At the PET-OMat-S (machine-learned potential) level, orthorhombic Y<sub>4</sub>Sb<sub>3</sub>Bi (Cmmm, No. 65) shows a frequency of the lowest Γ-point optical mode (negative values denote imaginary frequencies) of 57.75 cm-1.